Within r²SCAN+U, La$_{2}$Cu(SeO$_{3}$)$_{4}$ in P2$_{1}$/c is found to have a selenium 4p occupation number per atom of 2.1, a VBM-referenced center of mass of the occupied Se 4p partial DOS of -4.68 eV, an oxygen 2p occupation number per atom of 4.8 and a VBM-referenced center of mass of the occupied O 2p partial DOS of -2.56 eV.
Within DFT (r2SCAN), ZnCo$_{4}$Se$_{8}$ in F$\bar{4}$3m is found to have a bulk modulus of 70 GPa.